Calculated properties

a-In–Ga–Zn–O with cation ratio In:Ga:Zn = 5:1:3, Zn atom (bonded to 4 O; to 5 O without the defect; 2.54 Å from the defect) at an O vacancy holding one H (charge +1; as H on metal; the missing O was bonded to 2 In, 1 Ga and 1 Zn; nearest metals In at 2.0 Å, In at 2.2 Å, Zn at 2.5 Å, Ga at 2.8 Å and Zn at 3.6 Å) by HSE06 on r2SCAN geometries (remark: such values missed their lab check; a learned potential made the glass; the structure isn't a minimum in HSE06) → quadrupole coupling C_Q of ⁶⁷Zn -21.1 MHz
Ba₃Cd₂Sb₄ (C2/m, monoclinic), r²SCAN geometry, b < c < a setting by HSE06 + Boltzmann transport with a constant relaxation time (remark: the same calculation in r2SCAN missed its lab check on Hall coefficients for a constant mean free path; without dispersion, so weakly bound layers or chains may lie too far apart; its Fermi surface is small, so slight doping could change this greatly; this method found a gap on its coarse mesh, which may be false; so anisotropic that a polycrystal's value can lie far from the mean) → ordinary weak-field Hall coefficient at 295 K (negative if electron-like) (averaged over directions) 259 ×10⁻¹⁰ m³/C
a free-standing (100) film of 8 cation layers cut from rock salt (Fm-3m) MgO, 2×2 cell, with 2 H2O taken up on each face per 35 Å² cell by r2SCAN+rVV10 (remark: not checked against measurements) → change from the bulk in the spacing between cation layers 1 and 2 (counted from the surface, mean of both faces) -0.5 %, change from the bulk in the spacing between cation layers 2 and 3 (counted from the surface, mean of both faces) 0.1 %, change from the bulk in the spacing between cation layers 3 and 4 (counted from the surface, mean of both faces) 0.0 %, change from the bulk in the spacing between cation layers 4 and 5 (counted from the surface, mean of both faces) -0.1 %
clean copper (111) surface, reaction [C4H9S]* + Hf(MeCp)2Me(OMe) → Me* + [C4H9S]Hf(MeCp)2(OMe) (Hf(MeCp)2Me(OMe) = methoxo(methyl)bis(methylcyclopentadienyl)hafnium) at a full inhibitor layer of butanethiol (bound by BuSH → C4H9S* + ½ H2; 6.1 per nm²), less one molecule per cell,, 1.48 nm² supercell, gas pressure 10 Pa by transition-state theory on optB88-vdW//r2SCAN+rVV10 (remark: not checked against measurements; from a constrained structure, not a true saddle; with estimated vibrations) → log10 of the rate constant of the reaction from the adsorbed state in s⁻¹ (250 °C) -29.3
Ti(CH3C(CH2)CH3)(N(CH3)2)2Cl adsorbed on Al-terminated γ-TiAl(110) by optB88-vdW//rev-vdW-DF2 (remark: the same calculation in rev-vdW-DF2 missed its lab check; some starts fell apart, so it may be short-lived) → formation energy (against Ti(s), CH4(g), NH3(g), HCl(g) and H2(g)) 2.21 eV
Si₃₀C₁₀O₅₅H₃₀ model of organosilicate glass (SiCOH) with a methyl-to-silicon ratio of 1:3, one Kr atom, lowest-energy interstitial site of one cell, centre 2.74 Å from the nearest pristine host atom, shortest contact with the host Kr···H 3.02 Å, static configuration by r2SCAN+rVV10 (remark: the glass is a bond-switching model) → Bader charge of Kr 0.01 e, largest displacement of an atom of the glass 0.44 Å, strain energy of the glass 0.02 eV
gaseous HfF3(AsH3), name: (arsine)trifluorohafnium by ωB97M-V//ωB97X-D3(BJ) (remark: not checked against measurements) → adiabatic electron affinity (the anion is in loosely held pieces) 1.15 eV
InP (F-43m), slip by 1/6[11-2] on (111), in the glide set by PBEsol on r2SCAN geometries (remark: not checked against measurements) → unstable stacking fault energy (relaxed only along the normal) 1105 mJ/m², fault energy after the whole slip (relaxed only along the normal) 23.1 mJ/m²